Computed values

Crystal  System  Functional  Remark  log10 of the fractional coverage of physisorbed or chemisorbed intact molecules in equilibrium with the gas at 250 °C, not counting reactions
OH-terminated amorphous SiO$_{2}$ (4.1 OH nm⁻²)  trimethylaluminium adsorbed on a full inhibitor layer of acetic acid (bound by AcOH + OH* → C2H3O2* + H2O; 3.4 per nm²), A = 1.45 nm², P = 10 Pa  transition-state theory on r2SCAN+rVV10  not checked against measurements; one patch of a glass that a learned potential made; the slab has a lower form; with estimated vibrations  -2.7